reaction Ru(EtCp)(dmpd)* → Ru(EtCp)* + dmpd* on Ru(0001) precovered with 7.5 O per nm², 1.59 nm² cell, dmpd: 2,4-dimethylpentadienyl by harmonic transition-state theory on RPBE//rev-vdW-DF2 (remark: the path may rise further; only an estimate, as no saddle converged; may be too fast, as any rise to the separated fragments isn't counted) → log10(reaction probability per collision from the gas) at 300 °C, site blocking by the layer ignored -26.6
MoCl₄* → MoCl₃* + Cl* on Mo(110) precovered with 7.1 NH/nm², 1.12 nm² of surface per periodic cell by harmonic transition-state theory on rev-vdW-DF2 (remark: this method missed its lab check on clean surfaces' barriers; the layer has a lower arrangement that the search missed; the barrier may be far too high, as the path may not begin at the reactant's lowest pose; the layer rearranges into a higher form than its reference, and a lower one may exist; the search may have missed a lower arrangement of the layer; may be too fast, as any rise to the separated fragments isn't counted) → log10(reaction probability per collision from the gas) at 300 °C, site blocking by the layer ignored 0.0